DFT results

At the r2SCAN and HSE06 level, OsInBa2O6 (space group Fm-3m) shows an electronic permittivity of 4.80, an ionic permittivity of 15.1, a refractive index of 2.19, a birefringence of 0.000, a reflectance below the gap of 0.139 and an electronic polarisability of 18.6 Å³ per formula unit.
According to r2SCAN, Sr3MoO6 (space group C2/m) has an electronic permittivity of 4.22, a refractive index of 2.05, a birefringence of 0.028, a reflectance below the gap of 0.119, an electronic polarisability of 18.3 Å³ per formula unit and a highest polar longitudinal frequency of 725 cm-1.
At the r2SCAN and HSE06 level, IrCuCa3O6 (space group C2/c) shows an electronic permittivity of 4.48, an ionic permittivity of 9.63, a refractive index of 2.12, a birefringence of 0.230, a reflectance below the gap of 0.128 and an electronic polarisability of 17.3 Å³ per formula unit.
At the r2SCAN level, Zn2TiO4 (space group Fd-3m) shows an electronic permittivity of 4.59, an ionic permittivity of 9.47, a refractive index of 2.14, a birefringence of 0.000, a reflectance below the gap of 0.132 and an electronic polarisability of 9.76 Å³ per formula unit. As measured, it has a refractive index of 2.17 (at 589 nm).
According to HSE06, AgErTe2 (space group P-421m) has an electronic permittivity of 9.25, a refractive index of 3.04, a birefringence of 0.129, a reflectance below the gap of 0.255 and an electronic polarisability of 20.0 Å³ per formula unit.
At the r2SCAN level, Sc2S3 (space group Fddd) shows an electronic permittivity of 7.12, an ionic permittivity of 12.5, a refractive index of 2.67, a birefringence of 0.036, a reflectance below the gap of 0.207 and an electronic polarisability of 17.1 Å³ per formula unit.
At the HSE06 level, WBa3O6 (space group R-3) shows an electronic permittivity of 3.63, a refractive index of 1.90, a birefringence of 0.040, a reflectance below the gap of 0.097 and an electronic polarisability of 20.6 Å³ per formula unit.
According to r2SCAN+U and HSE06, monoclinic CrBiO3 has an electronic permittivity of 6.07, an ionic permittivity of 32.0, a refractive index of 2.46, a birefringence of 0.067, a reflectance below the gap of 0.179 and an electronic polarisability of 8.93 Å³ per formula unit.
According to r2SCAN+rVV10 and HSE06, C4H8Cl2CoO2 (space group C2/c) has an electronic permittivity of 2.66, an ionic permittivity of 1.37, a refractive index of 1.63, a birefringence of 0.061, a reflectance below the gap of 0.057 and an electronic polarisability of 14.8 Å³ per formula unit.
At the HSE06 level, MgCaBaSb2 (space group Cmc21) shows an electronic permittivity of 8.93, a refractive index of 2.99, a birefringence of 0.040, a reflectance below the gap of 0.249 and an electronic polarisability of 28.6 Å³ per formula unit.
According to r2SCAN+U and HSE06, FeSO3 (space group Pnma) has an electronic permittivity of 3.49, an ionic permittivity of 5.87, a refractive index of 1.87, a birefringence of 0.130, a reflectance below the gap of 0.092 and an electronic polarisability of 6.13 Å³ per formula unit.
At the r2SCAN+U and HSE06 level, CoSr2TeO6 (space group P21/c) shows an electronic permittivity of 3.78, an ionic permittivity of 10.9, a refractive index of 1.95, a birefringence of 0.007, a reflectance below the gap of 0.103 and an electronic polarisability of 14.5 Å³ per formula unit.